Calculated properties

1. Al4 Ba3(100) slab (space group Immm, orthorhombic), 11.4 Å slab: HISS average DOS within approximately ±0.2 eV of the Fermi level 0.857 states/eV per atom
2. Br6 Hg2 Na1 Rb1 (space group R-3, rhombohedral), point defect Ag_{Hg}, sublattice concentration 1/8: DFT (PBEsol) M_tot per cell 1 μ_B, maximum local spin moment 0.279 μ_B
3. magnesium germanium diphosphide (space group I-42d, tetragonal), point defect Ag_{Mg}, x_Ag = 6.25%: HSE06 hybrid DFT calculated largest energy gap near the Fermi level 1.411 eV, maximum local spin moment 0.122 μ_B [lab value: undoped MgGeP2 (sphalerite, F-43m): band gap = 2.0 eV]
4. Sc2Hf2Pd9Pt3 (space group I4/mmm): MS0 average DOS within approximately ±0.4 eV of the Fermi level 0.489 states/eV per atom
5. hafnium disulphide (space group C2/m, monoclinic): r2SCAN+D3(BJ) a-axis length 6.287 Å, unit-cell parameter b 3.634 Å, lattice parameter c 12.06 Å, D_calc 5.940 g/cm3, mean nearest-neighbor separation 2.540 Å, mean interatomic distance between sulfur and its 3 nearest neighbouring atoms 2.541 Å [lab value: HfS2 (P-3m1): density = 6.03 g/cm³]
6. Ga4 In1 P5(11-20) slab (space group R3m, rhombohedral), 5.9 Å slab: r2SCAN meta-GGA electron affinity (EA) 4.9 eV
7. V (space group Im-3m), Ag substituting for V, 1 in 54: r2SCAN+rVV10 (remark: doubtful: it includes the strain energy of another functional's geometry) substitution energy E_sub 0.5 eV
8. Al1 Cd1 Cu1 Hg1 S4 (space group I-4, tetragonal): PET-MAD-S 1.6 (machine-learned potential) G_Hill 23.02 GPa, VRH Young's modulus 62.11 GPa, elastic constant C11 87.35 GPa, elastic constant C12 60.41 GPa, elastic constant C13 59.71 GPa, elastic constant C33 83.17 GPa
9. B2 Nb2 Ti1(100) slab (space group P4/mbm, tetragonal), 12.2 Å slab: mBEEF average DOS within approximately ±0.2 eV of the Fermi level 0.766 states/eV per atom
10. Mn2 Si1 Ta1 (space group Fm-3m, cubic): optB86b-vdW average DOS within approximately ±0.2 eV of the Fermi level 0.861 states/eV per atom, ⟨vF⟩ 2.313 10⁵ m/s, spin polarization around the Fermi energy -56.64 %, maximum local spin moment 0.531 μ_B
11. Ga3 Ge2 Ir1 Mg3 (space group P-62m, hexagonal): DFT (PBEsol) lowest zone-centre optic mode frequency (negative when imaginary) 90.97 cm-1
12. FrLiMgTe2 (space group I-4m2): r2SCAN+D3(BJ)-ATM enthalpy of formation -1.3 eV per atom
13. Cu8 Ge2 La4 P1 Sb5 (space group I-42m, tetragonal): MACE-MPA-0 (machine-learned potential) enthalpy of formation -0.6 eV per atom
14. Br6 Ca1 Na2 Sn1 (space group R3, rhombohedral): revPBE0 calculated largest energy gap near the Fermi level 5.019 eV, calculated occupied-unoccupied gap 5.019 eV
15. Mo2 Rh1 Ta3(010) slab (space group Cmmm, orthorhombic), 6.7 Å slab: r2SCAN+SOC workfunction 4.7 eV
16. Sn4 Ta1 Ti1 (space group I4/mcm, tetragonal): HSE06 hybrid DFT average DOS within approximately ±0.4 eV of the Fermi level 0.437 states/eV per atom
17. Ba1 Cu2 O2 (space group I41/amd, tetragonal), point defect Br_{O}, sublattice concentration 1/12: LDA+U (remark: doubtful: the moment doesn't fit the electron count, so bands are partly filled on this k-mesh) M_tot per cell 0.744 μ_B, maximum local spin moment 0.134 μ_B
18. Pd1 Sc1 Y1 (space group Pnma, orthorhombic), point defect Co_{Pd}, sublattice concentration 1/8: DFT (PBEsol) substitution energy E_sub 1.3 eV
19. orthorhombic Cu2GeSe3 (space group Imm2), Al substituting for Ge, 1 in 5: HSE06 hybrid DFT average DOS within approximately ±0.4 eV of the Fermi level 0.157 states/eV per atom
20. Ca1 Hf1 P4 Y2 (space group P2/m, monoclinic), point defect Nb_{Hf}, sublattice concentration 1/4: r2SCAN meta-GGA average DOS within approximately ±0.4 eV of the Fermi level 0.163 states/eV per atom
21. zinc(II) oxide(11-20) slab (space group R3m, rhombohedral), 8.1 Å slab: DFT (PBEsol) calculated energy band gap 1.3 eV [lab value: bulk ZnO (P63mc): band gap = 3.2 eV (300 K)]
22. Cd2HgS2Te (space group I-4m2), (100) surface, 4.3 Å film: DFT (PBEsol) surface energy 0.2 J/m²
23. tetragonal palladium(II) sulfide, point defect Cl_{S}, sublattice concentration 1/16: DFT (PBEsol) calculated occupied-unoccupied gap 0.000 eV
24. Mo3 Nb1 Se6 Te2 (space group P3m1, trigonal): rVV10 average DOS within approximately ±0.4 eV of the Fermi level 0.284 states/eV per atom
25. Y5TaNbO12 (space group C2): PBEsol+DMFT maximum dynamically screened moment of a d shell in the paramagnetic state 0.148 μ_B, instantaneous d-shell moment (maximum over sites) 1.426 μ_B, quasiparticle mass enhancement 1/Z 1.225
26. Ag1 Rh2 Sr6 (space group P-31m, trigonal): r2SCAN meta-GGA enthalpy of formation -0.2 eV per atom
27. Zr5NiPt2 (space group P-4m2): HSE06 hybrid DFT average DOS within approximately ±0.4 eV of the Fermi level 0.536 states/eV per atom
28. Ca1 Sb1 (space group P63/mmc, hexagonal): r2SCAN meta-GGA V/N 33 Å^3/atom
29. S5 Se3 Sn2 V2 (space group Pm, monoclinic), point defect Cl_{Se} (site 2 of 3), sublattice concentration 1/6: r2SCAN+D3(BJ) M_tot per cell 4.951 μ_B, maximum local spin moment 1.505 μ_B
30. Co1 Cr2(101) slab (space group I4/mmm, tetragonal), 9.4 Å slab: HSE12 average DOS within approximately ±0.2 eV of the Fermi level 0.483 states/eV per atom
31. Cr1 Ga2 Pt9 (space group P4/mmm, tetragonal), point defect Ge_{Ga}, sublattice concentration 1/8: DFT (PBEsol) average DOS within approximately ±0.4 eV of the Fermi level 0.785 states/eV per atom, spin polarization around the Fermi energy 36.27 %, M_tot per cell 9.053 μ_B, maximum local spin moment 2.520 μ_B
32. high-pressure uranyl oxide, point defect H_{O} (site 1 of 3), sublattice concentration 1/24: HSE06 hybrid DFT (remark: doubtful) calculated largest energy gap near the Fermi level 1.887 eV [lab value: undoped UO3 (phase not stated): band gap = 2.3 eV]